Compound, Space group, experiment, Functional, Electronic contribution to the dielectric constant from r2SCAN
KTaO3, R-3, KTaO3 (Pm-3m): electronic permittivity = 4.592, r²SCAN, 3.35